Crystal, Symmetry, Case, Functional, Remark, Result
trigonal TiSnS4, "P-3m1, #164", "(0001) in-plane biaxial strain of +2.25%, no out-of-plane cell relaxation", r2SCAN+D3(BJ), -, E(ε) − E(0) 10.99 meV per atom; mean biaxial stress (tension positive) 3.659 GPa
monoclinic Sc2GeTe4, "C2/m, #12", -, HSE06, -, computed minimum vertical band gap 1.174 eV
cubic RuRhZnSn, "F-43m, #216", -, PET-OMat-S (machine-learned potential), -, volume per atom 15 Å³/atom
orthorhombic BeHF, "I2_12_12_1, #24", -, r2SCAN+D3(BJ), -, "lowest optical phonon frequency at Γ (imaginary shown as negative) 140.0 cm^-1; average electronic part of the relative permittivity 2.123; n_avg (long-wavelength limit, mean over directions) 1.457"
tetragonal Ti2PdFeZn2In2, "P-4m2, #115", -, r²SCAN, doubtful, formation energy per atom -0.2 eV per atom
hexagonal CaPdO3, "P6_322, #182", -, LDA, -, volume per atom 13 Å³/atom
cubic MnPd2Pb, "Fm-3m, #225", -, HSE06, -, N(E) within ~0.2 eV of EF 0.339 states/eV per atom; spin polarisation in the vicinity of the Fermi level -1.78 %; max. atomic spin moment ms 4.565 Bohr magnetons
trigonal TlCdBiCl6, "P312, #149", -, MACE-MPA-0 (machine-learned potential), -, lowest optical phonon frequency at Γ (imaginary shown as negative) 29.71 cm^-1
trigonal HfZr2Se3Te3, "P3m1, #156", -, HSE06+D3(BJ), -, second-order elastic constant C33 64.27 GPa; second-order elastic constant C44 22.61 GPa; νH 0.193
orthorhombic IrAsTe, "Pmn2_1, #31", "(100) in-plane biaxial strain of +2%, no out-of-plane cell relaxation", r²SCAN, -, lowest optical phonon frequency at Γ (imaginary shown as negative) 96.84 cm^-1
Nb3Ta2Mo4, P-3m1, -, WC, doubtful, N(E) within ~0.2 eV of EF 0.689 states/eV per atom
tetragonal HfAg2, "P4/nmm, #129", P = 2.5 GPa, PBEsol, -, volume per atom 18 Å³/atom
tetragonal Ta5Fe, "P4/mmm, #123", -, PBEsol, -, second-order elastic constant C13 167.2 GPa; second-order elastic constant C33 296.8 GPa; second-order elastic constant C44 73.65 GPa; max. atomic spin moment ms 0.816 Bohr magnetons; νH 0.355; longitudinal wave velocity of the polycrystalline aggregate 4.363 km s⁻¹
WC-type RuB, -, (11-20) plane strained biaxially by +2.4%, PBEsol, -, N(E) within ~0.2 eV of EF 0.278 states/eV per atom; mean carrier speed at the Fermi energy 6.499 10⁵ m/s; E(ε) − E(0) 24.64 meV per atom; mean biaxial stress (tension positive) 16.02 GPa
D022 WNi3, -, -, HSE06, -, volume per atom 11 Å³/atom
rhombohedral Sr2PtCu, "R3m, #160", -, PBEsol, without LO-TO splitting, highest phonon wavenumber at q = 0 (without LO–TO splitting) 198 cm^-1